At the r2SCAN+rVV10 level, Pb2Sn2Se2STe in Amm2 shows a density of 7.179 g/cm³, a mean nearest-neighbour distance of 2.788 angstrom, a lattice parameter along the a axis of 8.687 angstrom, a unit cell dimension b of 4.279 angstrom, a c-axis lattice parameter of 12.06 angstrom and an average distance from S to the nearest atom of 2.745 angstrom.
At the PET-OMat-S+D3(BJ) (machine-learned potential) level, a Ru atom occupying a Cd lattice site (Ru_Cd) in CdSiP₂ in I4̄2d, no. 122 (1 in 8) shows a ΔE_sub of 1.01 eV.
At the DFT (PBEsol) level, a Nb atom occupying a Hf lattice site (Nb_Hf) in Sr₂HfSnO₆ in P2₁/c, no. 14 (1 in 4) shows a theoretical largest Eg near the Fermi energy of 3.669 eV and a theoretical energy separation between the highest filled and lowest empty states of 0.058 eV.
According to DFT (PBEsol), the (11-20) surface of Ce2In in P63/mmc (8.1 Å film) has an electronic density of states near the Fermi level (within about 0.2 eV) of 4.137 states/eV per atom, a DOS spin polarization near EF of 60.59 % and a largest local spin magnetic moment μ_spin of 0.986 μ_B.